DFT results

When MgAg₂ZrSe₄ [I4̄] is calculated with DFT (r2SCAN), the volume is 27.4 Å³/atom.
We ran r²SCAN+rVV10 on SnY4S7 [P-3m1] and found that its hole mass (harmonic mean over directions) is 1.356 m_e.
When RuCuF6 [P-31c] (on the lattice of RuAgF6) is calculated with BEEF-vdW, the net magnetic moment is 0.38 μB/atom.
We ran MACE-MPA-0 (machine-learned potential) on RbMgBiCl₆ [P312] and found that its shear modulus (Hill average) is 5.49 GPa, its Young's modulus (Hill average) is 14.41 GPa, its elastic constant C11 is 30.62 GPa, its elastic constant C12 is 15.46 GPa, its elastic constant C13 is 8.21 GPa and its elastic constant C33 is 10.82 GPa.
When delafossite LaCuO₂ ((101̄0)-plane biaxial strain: +1.6%) is calculated with DFT (PBEsol), the computed band gap is 2.45 eV.
When CaMnAsH [P4/nmm] (at 5 GPa) is calculated with PBEsol+DMFT, the largest lasting moment of a d shell in the paramagnet is 2.002 μB and the largest instantaneous moment of a d shell is 2.667 μB.
We ran SevenNet-l3i5 (machine-learned potential) on Zr₄Ti₄ZnAg₃ [I4mm] and found that its shear modulus (Hill average) is 26.42 GPa, its Young's modulus (Hill average) is 73.18 GPa, its elastic constant C11 is 138.1 GPa, its elastic constant C12 is 70.80 GPa, its elastic constant C13 is 99.01 GPa and its elastic constant C33 is 155.3 GPa.
We ran DFT-LDA on Co₂S [Cmcm] (remark: doubtful: it includes the strain energy of another functional's geometry) and found that its formation energy is -0.34 eV/atom.
When HfPd₂O₆ [P3̄1m] is calculated with mBEEF, the mean electron effective mass is 0.63 m_e.
We ran DFT (r2SCAN) on Hf₂FeIr₃ [Cmmm] (+0.75% strain applied along the [001] axis) and found that its net magnetic moment is 0.42 μB/atom.
When Na₂AgBiS₄ [P2] is calculated with DFT (r2SCAN), the density is 4.668 g/cm³, the mean distance to the nearest neighbour is 2.595 Å, the lattice constant a is 6.761 Å, the lattice constant b is 8.021 Å, the lattice constant c is 6.883 Å and the β of the conventional cell is 110.6 °.
When Mg₂Co₂Ga₃ [C2/m] is calculated with DFT (r2SCAN), the volume is 15.2 Å³/atom.
When C28H24N2O4S4 [P-1] (at 1.5 GPa) is calculated with PET-MAD-S 1.6+D3(BJ) (machine-learned potential), the lowest optical phonon at the zone centre (negative if imaginary) is 53.81 cm⁻¹.
When TiCr₅Ge₂ [P4̄m2] (at 12 GPa) is calculated with DFT (r2SCAN), the density of states within about 0.2 eV of the Fermi level is 0.615 states/eV per atom.
We ran OFR2 on ZrV₂SeS₅ [Cm] and found that its density of states within about 0.2 eV of the Fermi level is 0.452 states/eV per atom, its spin polarisation near the Fermi level is 87.31 % and its largest spin moment on one atom is 1.137 μB.
When NbRuCo₄ [F4̄3m] is calculated with PBEsol+DMFT, the largest lasting moment of a d shell in the paramagnet is 0.513 μB, the largest instantaneous moment of a d shell is 1.741 μB and the mass enhancement of the quasiparticles is 1.681.